First-principles data

A Cl atom (bonded to Si; one of 2 alike) of intact adsorbed SiCl2 on α-quartz SiO$_{2}$(0001) with a geminal silanol density of 9.7 nm⁻² (at a coverage of 0.70/nm²) was studied in r²SCAN ΔSCF on r²SCAN+rVV10 geometries (remark: not checked against measurements), where its chemical shift ΔE$_{b}$ of the chlorine 2p3/2 binding energy relative to chlorine bonded to silicon in SiCl$_{2}$ vapour equals -1.61 eV, its initial-state component of the Cl 2p3/2 binding energy shift with respect to Cl bound to Si in gaseous SiCl$_{2}$ equals -0.75 eV and its final-state effect on the Cl 2p3/2 core-electron binding energy shift from Cl bonded to Si in gaseous SiCl$_{2}$ equals -0.86 eV.